At the PBEsol (partly with r²SCAN force constants) + T-matrix and Boltzmann transport level, Cr on C's site in 3C-SiC [F-43m] (charge +1, 3 unpaired electrons, Cr relaxed off the site, like an interstitial beside a vacancy, no free-carrier scattering, 1e20 defects/cm³) (remark: the same calculation in r2SCAN missed its lab check on dopants that give free carriers; the defect's scattering is probably a little low; leaves out scattering by the defect's spin or reorientation) shows a mean phonon-defect scattering rate τ⁻¹ at 2 THz from the force-constant perturbation V<sub>K</sub> alone of 2.2 ns⁻¹, a mean phonon-defect scattering rate τ⁻¹ at 3 THz from the force-constant perturbation V<sub>K</sub> alone of 42 ns⁻¹, a mean phonon-defect scattering rate τ⁻¹ at 4 THz from the force-constant perturbation V<sub>K</sub> alone of 230 ns⁻¹, a mean phonon-defect scattering rate τ⁻¹ at 6 THz from the force-constant perturbation V<sub>K</sub> alone of 94 ns⁻¹, a mean phonon-defect scattering rate τ⁻¹ at 8 THz from the force-constant perturbation V<sub>K</sub> alone of 180 ns⁻¹ and a mean phonon-defect scattering rate τ⁻¹ at 12 THz from the force-constant perturbation V<sub>K</sub> alone of 160 ns⁻¹.

According to PBEsol (partly with r²SCAN force constants) + T-matrix and Boltzmann transport, Re on the Al site in wurtzite AlN (defect density 1e20 cm-3, +2 charge state, 2 unpaired spins, electron-phonon scattering not included) (remark: the same calculation in r2SCAN missed its lab check on dopants that give free carriers; the defect's scattering is probably a little low; leaves out scattering by the defect's spin or reorientation) has a mean phonon-defect scattering rate τ⁻¹ at 2 THz from the force-constant perturbation V<sub>K</sub> alone of 1.1 ns⁻¹, a mean phonon-defect scattering rate τ⁻¹ at 3 THz from the force-constant perturbation V<sub>K</sub> alone of 8.5 ns⁻¹, a mean phonon-defect scattering rate τ⁻¹ at 4 THz from the force-constant perturbation V<sub>K</sub> alone of 60 ns⁻¹, a mean phonon-defect scattering rate τ⁻¹ at 6 THz from the force-constant perturbation V<sub>K</sub> alone of 60 ns⁻¹, a mean phonon-defect scattering rate τ⁻¹ at 8 THz from the force-constant perturbation V<sub>K</sub> alone of 81 ns⁻¹ and a mean phonon-defect scattering rate τ⁻¹ at 12 THz from the force-constant perturbation V<sub>K</sub> alone of 91 ns⁻¹.

At the PBEsol (partly with r²SCAN force constants) + T-matrix and Boltzmann transport level, Zr on the Ga site in alpha-Ga<sub>2</sub>O<sub>3</sub> (+1 charge state, 1 × 10²⁰ defects per cm³, excluding phonon scattering by free carriers) (remark: the same calculation in r2SCAN missed its lab check on dopants that give free carriers; the defect's scattering is probably a little low) shows a mean phonon-defect scattering rate τ⁻¹ at 1.5 THz from the force-constant perturbation V<sub>K</sub> alone of 0.51 ns⁻¹, a mean phonon-defect scattering rate τ⁻¹ at 2 THz from the force-constant perturbation V<sub>K</sub> alone of 1.9 ns⁻¹, a mean phonon-defect scattering rate τ⁻¹ at 3 THz from the force-constant perturbation V<sub>K</sub> alone of 25 ns⁻¹, a mean phonon-defect scattering rate τ⁻¹ at 4 THz from the force-constant perturbation V<sub>K</sub> alone of 60 ns⁻¹, a mean phonon-defect scattering rate τ⁻¹ at 6 THz from the force-constant perturbation V<sub>K</sub> alone of 29 ns⁻¹ and a mean phonon-defect scattering rate τ⁻¹ at 8 THz from the force-constant perturbation V<sub>K</sub> alone of 92 ns⁻¹.

At the HSE06 (partly with r²SCAN force constants) + T-matrix and Boltzmann transport level, a substitutional Rh dopant in cubic diamond (C) (+1 charge state, 1 × 10²⁰ defects per cm³, excluding phonon scattering by free carriers) (remark: the same calculation in r2SCAN missed its lab check on dopants that give free carriers; from a small supercell, whose images affect the defect strongly) shows a mean phonon-defect scattering rate τ⁻¹ at 4 THz from the force-constant perturbation V<sub>K</sub> alone of 0.14 ns⁻¹, a mean phonon-defect scattering rate τ⁻¹ at 6 THz from the force-constant perturbation V<sub>K</sub> alone of 0.76 ns⁻¹, a mean phonon-defect scattering rate τ⁻¹ at 8 THz from the force-constant perturbation V<sub>K</sub> alone of 2.8 ns⁻¹, a mean phonon-defect scattering rate τ⁻¹ at 12 THz from the force-constant perturbation V<sub>K</sub> alone of 51 ns⁻¹, a mean phonon-defect scattering rate τ⁻¹ at 16 THz from the force-constant perturbation V<sub>K</sub> alone of 140 ns⁻¹ and a mean phonon-defect scattering rate τ⁻¹ at 24 THz from the force-constant perturbation V<sub>K</sub> alone of 97 ns⁻¹.